| Crystal | Symmetry | Case | Method | Remark | Result |
|---|---|---|---|---|---|
| α-cristobalite SiO2(101) with 4.9 single silanols per nm² | - | band of the antisymmetric deformation of CH3 bonded to C (6 modes per cell) at the reacting site after the step O-HfCl3* + tBuOH → O-HfCl2(OtBu)* + HCl (earlier: HfCl4 binds at O-H and loses Cl as HCl), 1.6 nm² cell | GGA-PBEsol | such values missed their lab check in r2SCAN+rVV10; the product may have lower forms | ω$_{harm}$ (intensity-weighted mean) 1429 cm^-1 |
| HfZrO4 | Pc | N on O's site next to Sc on Hf's site, polar orthorhombic phase, Hf and Zr in alternate (001) planes, charge +1, at a 3-fold site of O, C1 symmetry, local vibrational mode: the only one, mainly a stretch of O-N | r2SCAN meta-GGA | its lab check passed, but had no case like this | harmonic vibrational wavenumber 958 cm^-1; harmonic vibrational frequency with the defect's ¹⁴N replaced by ¹⁵N 941 cm^-1; harmonic frequency ω with an O atom 1.40 Å away from the defect's N labeled as ¹⁸O instead of ¹⁶O 934 cm^-1 |
| β-Si$_{3}$N$_{4}$(0001) (NH$_{2}$: 6.0 nm⁻², NH: 6.0 nm⁻²) | - | band of the N-H stretch of hydrogen-bonded NH bonded to two Si (one mode per cell) at the reacting site after the step N-HfCl(NH2)2* + NH3 → N-Hf(NH2)3* + HCl (earlier: HfCl4 binds at N-H and loses Cl as HCl, then NH3 replaces the grafted group's Cl with NH2, releasing HCl (twice)), computational cell 1.5 nm² in area | rev-vdW-DF2 | such values missed their lab check in r2SCAN+rVV10; the product may have lower forms | ω$_{harm}$ 3202 cm^-1 |
| hydroxyl-terminated α-Al$_{2}$O$_{3}$(0001) (15.3 μ-OH/nm²) | - | band of the bend of CH bonded to two C and Ru (mixed with the bend of OH bonded to two Al; the 5th highest in wavenumber of 5 such; 5 modes per cell) at the reacting site after the step O-H* + Ru(EtCp)2 → O-Ru(EtCp)* + EtCpH, computational cell 1.4 nm² in area | GGA-PBEsol | such values missed their lab check in r2SCAN+rVV10; the product may have lower forms | ω$_{harm}$ (intensity-weighted mean) 793 cm^-1 |
| clean Si(001)-2×1 | - | band of the twist of SiH2 bonded to C and Si (mixed with the antisymmetric Si-C stretch of C bonded to four Si; one mode per cell) at the reacting site after the step Si2H6(g) → Si2H5* + H* (at the two atoms of one dimer (bare Si and bare C)), 2.4 nm² cell | r2SCAN+rVV10 | the product may have lower forms | ω$_{harm}$ 772 cm^-1 |
| bare Ru(0001) surface | - | band of the umbrella of CH3 bonded to C (4 modes per cell) at the reacting site after the step SiH3(NiPr2) → SiH3* + NiPr2*, computational cell 1.0 nm² in area | r2SCAN+rVV10 | such values missed their lab check in r2SCAN+rVV10; the product may have lower forms | ω$_{harm}$ (intensity-weighted mean) 1374 cm^-1; harmonic wavenumber after deuteration (H → D) 1037 cm^-1 |
| hydroxyl-terminated monoclinic HfO$_{2}$($\bar{1}$11) with 2.3 terminal and 2.3 bridged OH per nm² | - | band of the torsion of OH bonded to Hf (mixed with the Hf-O stretch of OH bonded to Hf; motion of the slab's own bonds; 2 modes per cell) at the reacting site before the step O-H* + MoF6 → O-MoF5* + HF, computational cell 1.3 nm² in area | GGA-PBEsol | such values missed their lab check in r2SCAN+rVV10; other bonds also changed, which the equation doesn't show; less sure, as it couples to atoms that were held | ω$_{harm}$ (intensity-weighted mean) 527 cm^-1 |
| amorphous InGaZnO$_{4}$ surface model (OH coverage = 6.9 nm⁻²) | - | band of the symmetric Si-Cl stretch of Cl bonded to Si (mixed with the skeletal bend at Si bonded to two Cl, O and Si; the 3rd highest in wavenumber of 3 such; one mode per cell) at the reacting site before the step O-H* + O-Si(SiCl3)Cl2* → (O)2Si(SiCl3)Cl* + HCl (earlier: Si2Cl6 binds at O-H and loses Cl as HCl; SiCl3 = trichlorosilyl), computational cell 1.2 nm² in area | GGA-PBEsol | such values missed their lab check in r2SCAN+rVV10; one small patch, and a learned potential made the glass | ω$_{harm}$ 343 cm^-1 |
| zinc-blende InP | F-43m | N on P's site next to P on In's site, charge 0, C3v symmetry, local vibrational mode: the highest of 7 found about its light atoms, 2-fold degenerate | HSE06 at r2SCAN's lattice | further local modes may be missing | harmonic wavenumber for a supercell of 64 lattice sites with single-k-point sampling 589 cm^-1 |
| uncovered MgO(100) | - | band of the rock of CH3 bonded to N (the 2nd highest in wavenumber of 3 such; one mode per cell) at the reacting site after the step SiMe3(NMe2) → SiMe3* + NMe2*, computational cell 1.4 nm² in area | r2SCAN+rVV10 | such values missed their lab check in r2SCAN+rVV10; the product may have lower forms | ω$_{harm}$ 1134 cm^-1; harmonic wavenumber after deuteration (H → D) 919 cm^-1 |
| 3C-SiC | F-43m | B on C's site next to B on Si's site, 3C polytype, charge -1, C3v symmetry, local vibrational mode: the highest of 2, mostly of atoms other than the defect's B and B, in a phonon gap | r2SCAN meta-GGA | its lab check passed, but had no case like this | harmonic vibrational wavenumber 723 cm^-1 |
| bare Ir(111) surface | - | band of the bend of CH bonded to two C, Ir and Pt (mixed with the bend of CH bonded to two C and Pt; twist of CH2 bonded to C and Ir; the 2nd highest in wavenumber of 5 such; one mode per cell) at the reacting site after the step Pt(MeCp)Me3 → C9H15Pt* + H* (Pt(MeCp)Me3 dissociates at a C-H bond of the ring's methyl), computational cell 1.0 nm² in area | GGA-PBEsol | such values missed their lab check in r2SCAN+rVV10; the product may have lower forms | ω$_{harm}$ 1178 cm^-1 |
| bare Cu(111) | - | band of the symmetric C-H stretch of CH3 bonded to Si (3 modes per cell) at the reacting site after the step SiMe3(NMe2) → SiMe3* + NMe2*, 0.9 nm² cell | rev-vdW-DF2 | such values missed their lab check in r2SCAN+rVV10; the product may have lower forms | ω$_{harm}$ (intensity-weighted mean) 2899 cm^-1 |
| cubic scandium oxide | - | defect pair of an Al-for-Sc substitution and an interstitial H atom, charge +1, C1 symmetry, local vibrational mode: the highest of 3, mainly a stretch of O-H | HSE06 at r2SCAN's lattice | rough, as the stretch pulls hard on its neighbours | harmonic vibrational wavenumber 3320 cm^-1 |
| hafnon (hafnium silicate) | - | defect pair of a La-for-Hf substitution and a P-for-Si substitution, charge 0, C2v symmetry, local vibrational mode: the only one | r2SCAN meta-GGA | its lab check passed, but had no case like this; may lie within the host's longitudinal optical band | harmonic vibrational wavenumber 1139 cm^-1 |
| aluminum nitride | - | defect pair of a Si-for-Al substitution and a Si-for-Al substitution, charge 0, C1 but nearly Cs symmetry, local vibrational mode: the highest of 2, mainly a stretch of N-Si | RPBE at r2SCAN's lattice | may lie within the host's longitudinal optical band | harmonic vibrational wavenumber 894 cm^-1 |
| germanium | - | defect pair of substitutional C and substitutional Ga, at the measured lattice, charge -1, C3v symmetry, local vibrational mode: the 2nd highest of 2 | RPBE | - | harmonic wavenumber for a supercell of 64 lattice sites with single-k-point sampling 529 cm^-1 |
| gallium nitride | - | defect pair of a S-for-N substitution and an interstitial F atom, charge 0, Cs symmetry, local vibrational mode: the 3rd highest of 7, mostly of atoms other than the defect's F, in a phonon gap | r2SCAN meta-GGA | its lab check passed, but had no case like this | harmonic vibrational wavenumber 524 cm^-1 |
| bare Mo(110) | - | band of the antisymmetric Co-C stretch of CH bonded to two C and Co (one mode per cell) at the reacting site after the step CoCp(CO)2 → Co(C5H5)(CO)* + CO*, 1.1 nm² cell | rev-vdW-DF2 | such values missed their lab check in r2SCAN+rVV10; the product may have lower forms | ω$_{harm}$ 349 cm^-1 |
| zinc oxide | - | defect pair of a Cu-for-Zn substitution and a S-for-O substitution, charge +2, C1 symmetry, local vibrational mode: the highest of 3 found about its light atoms, mainly a stretch of O-S | r2SCAN meta-GGA | its lab check passed, but had no case like this | harmonic vibrational wavenumber 715 cm^-1; harmonic vibrational wavenumber after ³²S → ³⁴S isotopic substitution at the S atom of the defect 708 cm^-1; harmonic frequency ω with an O atom 1.66 Å away from the defect's S labeled as ¹⁸O instead of ¹⁶O 688 cm^-1 |
| hydroxylated h-La$_{2}$O$_{3}$(0001) (10.0 OH nm⁻²) | - | band of the O-H stretch of weakly hydrogen-bonded OH bonded to three La (the higher in wavenumber of 2 such; 2 modes per cell) at the reacting site before the step O-H* + HfCl4 → O-HfCl3* + HCl, computational cell 1.2 nm² in area | r2SCAN+rVV10 | such values missed their lab check in r2SCAN+rVV10; one of several forms of this termination | ω$_{harm}$ (intensity-weighted mean) 3781 cm^-1; harmonic wavenumber after deuteration (H → D) 2752 cm^-1 |
| α-quartz germanium dioxide | P3$_{1}$21, No. 152 | defect pair of a N-for-O substitution and an interstitial H atom, charge 0, C1 symmetry, local vibrational mode: the 2nd highest of 3, a bend or wag of H across its bond to N | PBEsol at r2SCAN's lattice | - | harmonic vibrational wavenumber 1190 cm^-1 |